half-Heusler LiMgSb / r2SCAN meta-GGA / density ρ: 3.48 g cm⁻³ / energy above the convex hull of competing phases: -85 meV/atom / cohesive energy: 2.64 eV/atom
gamma-CuTi-type ZrAg / r2SCAN meta-GGA / compression modulus: 115 GPa
Sc2AuZn (P4/mmm), (111) surface / r²SCAN+rVV10 / vacuum work function: 3.86 eV
wolframite-type ScTaO4 (P2/c, No. 13) / r2SCAN meta-GGA / volume per atom: 11.6 Å³/atom
Ni3Sn4 (C2/m, No. 12), (11-1) surface, treated as non-magnetic / r2SCAN meta-GGA / vacuum work function: 4.42 eV
Zr2InN (P6_3/mmc, No. 194), (10-11) surface / DFT-LDA / vacuum work function: 4.08 eV
GaGeTe (R-3m, No. 166) / r²SCAN+D4 / density ρ: 5.37 g cm⁻³ / energy above the convex hull of competing phases: -3 meV/atom; vs experiment: density 5.3 g/cm³ (rhombohedral, directly measured, below X-ray density)
ScZr2Ni (Cmcm), (010) surface / RPBE / adsorption energy of atomic nitrogen at the GGA-RPBE level: -2.57 eV